formula & space group & system & theory & result \\
\hline
Ti$_{5}$Ge$_{3}$ & P6$_{3}$/mcm & Hf dopant on a Ti site (8-fold site), 1 in 20 & PBEsol & lattice constant a 7.521 Å; lattice constant c 5.183 Å; mean distance from the doped site to its 8 nearest neighbours 2.692 Å; change in volume per atom 1.292 % \\
MgGa$_{3}$ & P6$_{3}$/mmc & Cd dopant on a Mg site, 1 in 6 & r²SCAN & lattice constant a 5.916 Å; lattice constant c 4.803 Å; change in volume per atom 1.747 % \\